First-principles data

According to PBE, Na2WS4 (Fd-3m) has a formation energy from the elements of -0.80 eV/atom.
According to HSE06@PBE, Sb2Se3 (Pnma) ([001] axis strained by -4.5%, remaining dimensions unchanged) (remark: doubtful: the k-points may have missed a band edge, or a crossing of bands) has a calculated band-gap energy of 0.95 eV. In the lab, unstrained Sb2Se3 (orthorhombic, Pnma) shows a band gap of 1.2 eV.